When substitutional Zn (Zn(Ti)) in α-titanium (on 1 of 36 sublattice sites) is calculated with r²SCAN, the D(E) averaged from about 0.4 eV below to about 0.4 eV above E_F is 1.104 states/eV per atom.

When a neutral Au vacancy (V(Au)) (site 3 of 3) in Au3 Pt1 (Pmm2, #25) (supercell of 32 atoms) is calculated with r²SCAN+rVV10, the D(E) averaged from about 0.4 eV below to about 0.4 eV above E_F is 0.420 states/eV per atom.